First-principles data

| Compound | Space group | System | Functional | Remark | Surface energy [J/m²] |
|---|---|---|---|---|---|
| (11-20) Y3PdAg2 surface | P-3m1, #164 | 7.5 Å thick | HSE06 | doubtful: it includes the strain energy of another functional's geometry | 1.05 |